DFT results

Crystal	Case	Functional	d_min(Co-W) [Å]	Cobalt solute charge by Bader partitioning [e]	Normal expansion relative to the clean grain boundary [Å]
Co at the Σ7 (321)[-111] symmetric tilt grain boundary in bcc W	substituting for W, 2.66 solute atoms per nm²	DFT (r2SCAN)	2.46	-0.45	-0.18